DFT results

BaScO(AsO4) (C2/c) / r2SCAN meta-GGA / nearest-neighbour bond length d(As–O): 1.70 angstrom / nearest-neighbour bond length d(Sc–O): 1.97 angstrom / nearest-neighbour bond length d(Ba–O): 2.52 angstrom
BaB2Se4 (Cccm) / r²SCAN+rVV10 / valence-band separation Ev1 − Ev2: 0.00 eV
Zr5O2 (C2/c) / r2SCAN meta-GGA / Zr 4d contribution to N(EF) in states per eV per Zr atom: 0.42 / O 2p contribution to N(EF) in states per eV per O atom: 0.029
potassium lanthanum iodide KLaI4 (P2/m) / r²SCAN+rVV10 / occupied I 5p band center relative to the valence band maximum: -1.19 eV
SrZnAsF (P4/nmm) / r²SCAN shifted to the HSE06 gap / ordinary refractive index at 589 nm: 3.05 / n (E ∥ c, λ = 589 nm): 2.66
barium strontium cobalt oxide BaSr2CoO5 (I4/mcm) / r²SCAN+U / in-plane (ab) electron effective mass: 8.7 m₀
Zr3Co2Sn3 (Cmcm), 119Sn Mössbauer spectrum / r2SCAN meta-GGA / ⟨δ⟩ relative to CaSnO3 or SnO2: 1.63 mm/s
zinc titanium nitride ZnTi5N6 (C2/m) / r2SCAN meta-GGA / visible light transmission (VLT) through a 10 nm film: 68 % / width of the hyperbolic region: 0.00 eV / average interband ε₂ between 800 and 2500 nm: 25
RhPtGa intermetallic (Pnma) / r2SCAN meta-GGA / elastic stiffness C44: 81.7 GPa / elastic stiffness C55: 69.1 GPa / elastic stiffness C66: 85.6 GPa
barium tin antimonide Ba2SnSb2 (Immm) / r²SCAN+rVV10 / ΔEf: -0.96 eV per atom
Ba10Sb4O3 (I4/mmm) / r²SCAN+rVV10 / reflectivity for light of wavelength 450 nm: 32 % / reflectivity for light of wavelength 550 nm: 29 % / reflectivity for light of wavelength 633 nm: 24 % / reflectivity for light of wavelength 650 nm: 23 %
copper phosphide Cu5P (C2/m) / r2SCAN meta-GGA / average QTAIM atomic volume of Cu: 11.0 Å^3 / average QTAIM atomic volume of P: 15.0 Å^3
nickel tin sulfide Ni5SnS2 (I4/mmm) / r²SCAN+rVV10 / principal EFG component Vzz at the Sn site: 0.87 ×10²¹ V/m² / ηQ(Sn): 0.00 / principal EFG component Vzz at the S site: -1.78 ×10²¹ V/m² / ηQ(S): 0.00 / S quadrupolar coupling constant CQ (absolute value): 3.00 MHz / maximum sulfur nuclear quadrupole resonance (NQR) frequency: 1.50 MHz
Ba2PdAu3 (Pmm2) / r2SCAN meta-GGA / DOS at the Fermi level (SOC included): 0.34 per eV per atom
yttrium magnesium palladium germanide Y3Mg3PdGe2 (P-62m) / r2SCAN meta-GGA / Im ε_inter at ħω = 0.5 eV: 21 / Im ε_inter at ħω = 0.75 eV: 26 / Im ε_inter at ħω = 1 eV: 30 / Im ε_inter at ħω = 1.25 eV: 19 / Im ε_inter at ħω = 1.5 eV: 19 / Im ε_inter at ħω = 2 eV: 19
barium rhodium nitride Ba8Rh2N (C2/m) / r²SCAN+rVV10 / ΔEf: -0.26 eV per atom